Calculated properties

crystal & system & functional & remark & impurity-induced excess boundary resistance (resistance × area) [fΩ m²] & AR [fΩ m²] & mean electron reflection probability [%] & G/A (Landauer) [×10¹⁵ S/m²] \\
\hline
hcp Ru (21-31) twin grain boundary with B solute atoms & interstitially segregated, 1.07 solute atoms per square nanometre & PBEsol + Landauer transport & the same calculation in r2SCAN missed its lab check on pure metals' clean boundaries; may not be converged & -0.014 & 0.753 & 53.2 & 0.7068 \\